First-principles data

trigonal Mn1 O6 Te1 Tl2 in P-31c, No. 163 by r2SCAN+U+rVV10 => nearest-neighbour Mn–O distance 1.91 angstrom, nearest-neighbour Te–O distance 1.93 angstrom, nearest-neighbour Tl–O distance 2.49 angstrom
monoclinic K2 Mg1 Se4 Zn2 in C2/m, No. 12 by r2SCAN+rVV10 => avg. Bader vol. (K) 21.2 Å³, avg. Bader vol. (Mg) 6.4 Å³, avg. Bader vol. (Zn) 13.8 Å³, avg. Bader vol. (Se) 36.2 Å³
La3Mg2Pd3In in Amm2 by r²SCAN => shear modulus μ 24.3 GPa, elastic modulus 65.0 GPa, Poisson's ratio ν 0.34, mass density 6.87 g/cm3, bulk modulus under hydrostatic loading 67.2 GPa, universal anisotropy index (5G_V/GR + KV/KR − 6) 0.39
monoclinic Cl6 Cs1 In2 K3 in C2/m, No. 12 by r2SCAN+rVV10 => number of electrons in occupied 5p states per Cs atom 6.0, occupied Cs 5p band center relative to the valence band maximum -7.09 eV, number of electrons in occupied 3p states per K atom 6.0, occupied K 3p band center relative to the valence band maximum -12.27 eV, number of electrons in occupied 5s states per In atom 1.9, occupied In 5s band center relative to the valence band maximum -1.93 eV
tetragonal Ge2 Ni1 Sc2 in P4/mbm, No. 127 by r²SCAN => mean Bader charge on scandium atoms 1.47 e, mean Bader charge on nickel atoms -0.65 e, mean Bader charge on germanium atoms -1.15 e
tetragonal Pd5 Sn1 Zr1 in P4/mmm, No. 123 by r²SCAN => nearest-neighbour Pd–Sn distance 2.68 angstrom, Pd–Pd nearest-neighbor distance 2.80 angstrom, nearest-neighbour Zr–Pd distance 2.80 angstrom
ScPd6Au in P4/mmm by r²SCAN => color coordinate L* 80, CIELAB a* (+ red, − green) -5, CIE b* -6, C* (CIELAB color) 8
tetragonal Al4 Ga3 Si1 Sr2 in P-4m2, No. 115 by r²SCAN => number of electrons in occupied 4s states per Ga atom 1.1, mean energy of the filled gallium 4s states measured from the Fermi level -6.86 eV, number of electrons in occupied 4p states per Ga atom 2.6, mean energy of the filled gallium 4p states measured from the Fermi level -3.09 eV, number of electrons in occupied 3p states per Al atom 2.2, mean energy of the filled aluminum 3p states measured from the Fermi level -3.83 eV
Co5Si2B in I4/mcm by r²SCAN => V/N 9.9 A^3/atom
orthorhombic Ag3 Au2 Sn1 in Fddd, No. 70 by r²SCAN => free-carrier plasma frequency 6.22 eV, Fermi velocity vF (rms) 10.1 ×10⁵ m/s, bulk resistivity × electron mean free path 13.4 ×10⁻¹⁶ Ω m², minimum unscreened plasma frequency 5.87 eV, largest principal plasma frequency 6.44 eV, resistivity scaling figure of merit ρλ for the best axis 11.9 ×10⁻¹⁶ Ω m²
tetragonal La1 Mg3 Y2 in P4/mmm, No. 123 by r²SCAN => σ_abs/V for a small spherical nanoparticle in water at λ = 400–700 nm 20 μm²/μm³, σ_abs/V for a small spherical nanoparticle in water at λ = 700–1350 nm 5.7 μm²/μm³
monoclinic F1 I1 O1 Tl4 in P2_1/m, No. 11 by r2SCAN+rVV10 => number of electrons in occupied 6s states per Tl atom 1.7, occupied Tl 6s band center relative to the valence band maximum -3.87 eV, number of electrons in occupied 6p states per Tl atom 0.8, occupied Tl 6p band center relative to the valence band maximum -2.65 eV, number of electrons in occupied 2p states per O atom 4.9, occupied O 2p band center relative to the valence band maximum -1.92 eV